Calculated properties

Crystal & Symmetry & System & Method & Remark & Formation energy E$_{f}$ [eV] \\
\hline
SnSi4C3Ge2 & Cm & neutral Si vacancy (site 2 of 4), 30-atom cell, from the pure elements & AM05 & doubtful: it includes the strain energy of another functional's geometry & 0.06 \\